Relaxed structures from a DFT study of Mo substituting for Al at the Σ5 (210)[001] symmetric tilt grain boundary in CsCl-type RuAl

They can include metastable forms and reference structures, such as a clean host or a free molecule. Learned potentials proposed many of the starting structures, and made any amorphous part.

A bicrystal and its third vector (Al101MoRu102), relaxed in r2SCAN:
204
Lattice="8.9491 0 0 0 13.3405 0.0044 0 0.0077 23.1288" pbc="T T T"
Al 1.492 8.792 0.24
Al 4.474 8.792 0.238
Al 7.459 8.792 0.238
Ru 0 10.864 0.195
Ru 2.983 10.864 0.195
Ru 5.966 10.867 0.196
Al 1.492 2.015 0.327
Al 4.475 2.015 0.328
Al 7.458 2.015 0.328
Ru 0.001 4.006 0.522
Ru 2.982 4.006 0.522
Ru 5.966 4.006 0.521
Al 1.492 5.803 1.627
Al 4.475 5.801 1.626
Al 7.458 5.801 1.626
Al 1.492 12.461 1.628
Al 4.471 12.464 1.623
Al 7.462 12.464 1.623
Ru 0.001 7.883 1.983
Ru 2.982 7.883 1.983
Ru 5.966 7.88 1.977
Ru 0.001 1.169 2.056
Ru 2.983 1.169 2.055
Ru 5.966 1.168 2.054
Al 1.492 3.221 2.714
Al 4.475 3.219 2.717
Al 7.457 3.219 2.717
Al 1.492 9.86 2.741
Al 4.475 9.86 2.735
Al 7.457 9.86 2.736
Ru 5.966 11.801 3.444
Ru 0 5.166 3.466
Ru 2.984 5.166 3.466
Ru 5.966 5.165 3.463
Ru 0 11.799 3.455
Ru 2.984 11.799 3.455
Al 1.492 0.485 4.103
Al 4.476 0.487 4.102
Al 7.457 0.487 4.102
Al 1.492 7.203 4.054
Al 4.473 7.201 4.055
Al 7.459 7.202 4.055
Ru 0.002 2.485 4.707
Ru 2.982 2.485 4.707
Ru 5.966 2.486 4.709
Ru 2.985 9.17 4.729
Ru 5.966 9.162 4.716
Ru 8.948 9.17 4.729
Al 4.474 4.455 5.448
Al 7.458 4.455 5.447
Al 1.492 4.457 5.451
Al 1.492 11.114 5.506
Al 4.497 11.121 5.49
Al 7.435 11.121 5.49
Ru 5.966 6.504 6.049
Ru 0.001 6.511 6.06
Ru 2.982 6.511 6.06
Ru 0 13.122 6.089
Ru 2.984 13.122 6.09
Ru 5.966 13.137 6.089
Al 1.492 1.812 6.704
Al 4.467 1.811 6.701
Al 7.466 1.81 6.701
Al 1.491 8.502 6.702
Al 4.479 8.499 6.695
Al 7.453 8.499 6.694
Ru 0.001 3.79 7.443
Ru 2.982 3.789 7.443
Ru 5.966 3.78 7.436
Ru 2.988 10.411 7.543
Ru 8.943 10.411 7.542
Ru 5.966 10.397 7.556
Al 1.492 5.801 7.965
Al 4.49 5.786 7.959
Al 7.442 5.787 7.959
Al 1.492 12.474 8.06
Al 4.477 12.483 8.051
Al 7.456 12.484 8.051
Ru 0.001 1.161 8.741
Ru 2.983 1.161 8.741
Ru 5.966 1.177 8.731
Ru 3.007 7.768 8.787
Ru 5.966 7.784 8.798
Ru 8.925 7.768 8.786
Al 1.491 3.092 9.47
Al 4.466 3.097 9.469
Al 7.467 3.096 9.469
Mo 1.491 9.651 9.589
Al 4.473 9.715 9.701
Al 7.459 9.715 9.701
Ru 0.008 5.209 9.957
Ru 2.976 5.208 9.958
Ru 5.967 5.184 9.956
Ru 2.985 11.841 10.071
Ru 5.966 11.849 10.057
Ru 8.948 11.841 10.071
Al 1.492 0.556 10.609
Al 4.489 0.573 10.607
Al 7.443 0.573 10.607
Ru 1.491 7.234 10.786
Ru 4.489 7.168 10.783
Ru 7.442 7.169 10.783
Ru 0 2.482 11.767
Ru 2.983 2.483 11.767
Ru 5.966 2.497 11.77
Al 1.491 4.557 11.805
Al 4.468 4.563 11.803
Al 7.465 4.563 11.804
Al 1.492 11.334 11.902
Al 4.49 11.346 11.904
Al 7.443 11.346 11.904
Ru 2.985 9.362 12.089
Ru 5.966 9.353 12.118
Ru 8.947 9.362 12.09
Al 1.491 0.895 13.204
Al 4.476 0.898 13.204
Al 7.456 0.898 13.204
Al 1.492 7.551 13.197
Al 4.466 7.551 13.189
Al 7.467 7.551 13.189
Ru 5.967 5.476 13.539
Ru 0.004 5.466 13.551
Ru 2.98 5.466 13.55
Ru 2.985 12.19 13.623
Ru 5.966 12.19 13.639
Ru 8.947 12.189 13.623
Al 1.492 3.491 14.306
Al 4.478 3.496 14.302
Al 7.455 3.496 14.302
Al 1.492 10.132 14.288
Al 4.472 10.134 14.293
Al 7.461 10.134 14.293
Ru 2.983 1.559 15.035
Ru 5.966 1.56 15.035
Ru 8.948 1.558 15.035
Ru 0.001 8.184 15.037
Ru 2.983 8.184 15.037
Ru 5.966 8.186 15.031
Al 1.492 6.151 15.627
Al 4.478 6.151 15.621
Al 7.455 6.152 15.621
Al 1.492 12.862 15.666
Al 4.473 12.864 15.671
Al 7.46 12.864 15.671
Ru -0.001 4.187 16.293
Ru 2.985 4.187 16.293
Ru 5.967 4.186 16.293
Ru 0.001 10.867 16.279
Ru 2.983 10.867 16.279
Ru 5.966 10.866 16.281
Al 1.492 8.892 17.019
Al 4.476 8.893 17.018
Al 7.457 8.894 17.018
Al 1.492 2.247 17.093
Al 4.474 2.245 17.093
Al 7.458 2.245 17.094
Ru 2.986 6.844 17.623
Ru 5.967 6.844 17.622
Ru 8.948 6.844 17.623
Ru 0.001 0.222 17.65
Ru 2.982 0.222 17.65
Ru 5.966 0.222 17.65
Al 1.492 4.858 18.276
Al 4.476 4.856 18.277
Al 7.458 4.856 18.277
Al 1.492 11.534 18.271
Al 4.474 11.533 18.272
Al 7.459 11.533 18.272
Ru 0.002 9.552 19.009
Ru 2.982 9.552 19.01
Ru 5.966 9.551 19.011
Ru 0.001 2.953 19.126
Ru 2.983 2.953 19.126
Ru 5.967 2.953 19.125
Al 1.492 7.524 19.536
Al 4.476 7.526 19.538
Al 7.457 7.526 19.538
Al 1.492 0.87 19.611
Al 4.474 0.87 19.611
Al 7.458 0.87 19.611
Ru 0.001 12.185 20.296
Ru 2.983 12.186 20.296
Ru 5.967 12.186 20.294
Ru 0.001 5.564 20.382
Ru 2.983 5.564 20.382
Ru 5.966 5.564 20.384
Al 1.492 10.274 21.034
Al 4.476 10.273 21.032
Al 7.456 10.273 21.032
Al 1.492 3.64 21.261
Al 4.475 3.641 21.261
Al 7.458 3.641 21.261
Ru 0.001 8.176 21.515
Ru 2.982 8.176 21.515
Ru 5.966 8.174 21.518
Ru 0 1.51 21.623
Ru 2.983 1.51 21.623
Ru 5.966 1.51 21.622
Al 1.492 12.803 22.162
Al 4.476 12.803 22.16
Al 7.457 12.803 22.16
Ru 1.492 6.209 22.359
Ru 4.472 6.209 22.36
Ru 7.461 6.209 22.36

A bicrystal and its third vector (Al33MoRu34), relaxed in r2SCAN:
68
Lattice="2.983 0 0 0 13.3405 0.0124 0 0.0214 23.1555" pbc="T T T"
Al 1.493 8.789 0.239
Ru 0.001 10.863 0.192
Al 1.493 2.021 0.327
Ru 0.001 4.013 0.52
Al 1.493 5.809 1.625
Al 1.493 12.465 1.619
Ru 0.001 7.885 1.983
Ru 0.001 1.172 2.055
Al 1.492 3.224 2.715
Al 1.493 9.861 2.742
Ru 0.001 11.804 3.443
Ru 0.001 5.168 3.464
Al 1.492 0.484 4.107
Al 1.493 7.205 4.055
Ru 0.001 2.485 4.704
Ru 0.001 9.171 4.732
Al 1.493 4.454 5.447
Al 1.492 11.129 5.475
Ru 0.001 6.514 6.062
Ru 0.001 13.122 6.098
Al 1.493 1.8 6.7
Al 1.492 8.516 6.694
Ru 0.001 3.765 7.437
Ru 0.001 10.42 7.552
Al 1.493 5.738 7.954
Al 1.493 12.481 8.07
Ru 0.001 1.169 8.752
Ru 0.001 7.741 8.751
Al 1.493 3.123 9.478
Mo 1.493 9.638 9.665
Ru 0.001 5.236 9.972
Ru 0.001 11.846 10.085
Al 1.493 0.603 10.624
Ru 1.492 7.283 10.776
Ru 0.001 2.505 11.789
Al 1.493 4.577 11.809
Al 1.493 11.398 11.942
Ru 0.001 9.402 12.082
Al 1.492 0.914 13.227
Al 1.492 7.575 13.212
Ru 0.001 5.495 13.549
Ru 0.001 12.207 13.678
Al 1.492 3.516 14.311
Al 1.492 10.157 14.33
Ru 0.001 1.583 15.056
Ru 0.001 8.21 15.051
Al 1.492 6.178 15.637
Al 1.492 12.896 15.71
Ru 0.001 4.214 16.302
Ru 0.001 10.894 16.312
Al 1.492 8.918 17.04
Al 1.493 2.274 17.111
Ru 0.001 6.871 17.64
Ru 0.001 0.254 17.683
Al 1.492 4.884 18.288
Al 1.492 11.561 18.3
Ru 0.001 9.578 19.034
Ru 0.001 2.983 19.142
Al 1.492 0.903 19.641
Al 1.492 7.552 19.558
Ru 0.001 12.213 20.321
Ru 0.001 5.591 20.397
Al 1.492 10.299 21.059
Al 1.492 3.664 21.275
Ru 0.001 8.2 21.542
Ru 0.001 1.539 21.651
Al 1.492 12.831 22.185
Ru 1.492 6.225 22.375
